DFT results

Calculations on one impact of a neutral 25 eV He atom on bare W(100) (incident along the normal, on a line that passes 1.16 Å from W at the top and 1.63 Å from W at the top, slab at 0 K, depths below the host's highest atom, negative above it) with r2SCAN molecular dynamics (remark: one trajectory, not a mean) yield an E_kin of the projectile at 400 fs of 0.44 eV.
Calculations on one impact of a neutral 15 eV Ar atom on unpassivated a-Al2O3 (impacting along the normal, in-plane distances 0.79 Å from O (0.6 Å below the top) and 0.88 Å from Al (1.2 Å below the top), at 0 K, when the force on the projectile peaks) with r2SCAN molecular dynamics (remark: the total energy wasn't well conserved; one trajectory, not a mean; a learned potential made the glass) yield a kinetic energy carried by the projectile of 2.23 eV.
With r2SCAN molecular dynamics, we obtain for one impact of a neutral 25 eV O atom on restructured a-Si3N4 with NH2 and NH (normal incidence, impact parameters 1.12 Å to N (4.2 Å deep) and 0.41 Å to Si (5.2 Å deep), slab at 0 K, depth measured from the topmost host atom, positive inward) (remark: one trajectory, not a mean; a learned potential made the glass) an E_kin of the projectile at 0.5 fs of 25.08 eV, an E_kin of the projectile at 4.1 fs of 25.13 eV, an E_kin of the projectile at 7.8 fs of 25.18 eV, an E_kin of the projectile at 11.4 fs of 25.22 eV, an E_kin of the projectile at 15 fs of 25.25 eV and an E_kin of the projectile at 18.6 fs of 25.39 eV.
Calculations on one impact of a neutral 5 eV F atom on a-SiO2 surface model carrying 1.4 free OH per square nanometre (incident along the normal, aimed at a point 0.1 Å from the highest Si atom, on a line that passes 1.28 Å from O at the top and 1.96 Å from H 0.1 Å above the top, slab at 0 K, depths below the host's highest atom, negative above it) with r2SCAN molecular dynamics (remark: the total energy wasn't well conserved; one trajectory, not a mean; a learned potential made the glass) yield an E_kin of the projectile at 85 fs of 0.09 eV, an E_kin of the projectile at 125.5 fs of 0.58 eV, an E_kin of the projectile at 184.7 fs of 0.37 eV, an E_kin of the projectile at 263.8 fs of 0.02 eV, an E_kin of the projectile at 304.3 fs of 0.02 eV and an E_kin of the projectile at 385.3 fs of 0.02 eV.
Calculations on one impact of a neutral 25 eV Ar atom on Cl-Ge(100)(2×1) with one Ge-Cl bond on each dimer atom (0° incidence, line of flight 0.71 Å from Ge located 2.6 Å under the top and 1.29 Å from Ge located 4.0 Å under the top, surface temperature 0 K, depths relative to the host's highest atom, below positive) with r2SCAN molecular dynamics (remark: one trajectory, not a mean) yield an E_kin of the projectile at 37.6 fs of 23.32 eV, an E_kin of the projectile at 43.7 fs of 22.45 eV, an E_kin of the projectile at 61.6 fs of 2.28 eV, an E_kin of the projectile at 120.4 fs of 3.07 eV, an E_kin of the projectile at 174.4 fs of 3.12 eV and an E_kin of the projectile at 228.4 fs of 3.27 eV.
With r2SCAN molecular dynamics, we obtain for one impact of a neutral 15 eV Ar atom on two-dimensional WS2 monolayer (0° incidence (along the surface normal), flight line 0.49 Å from S at the top and 1.42 Å from W 1.6 Å beneath the top, slab temperature 0 K, depth = distance below the highest host atom, negative if above) (remark: one trajectory, not a mean) an E_kin of the projectile at 69 fs of 3.00 eV, an E_kin of the projectile at 83.9 fs of 5.20 eV, an E_kin of the projectile at 96.5 fs of 5.77 eV, an E_kin of the projectile at 108.7 fs of 5.88 eV and an E_kin of the projectile at 120.9 fs of 5.89 eV.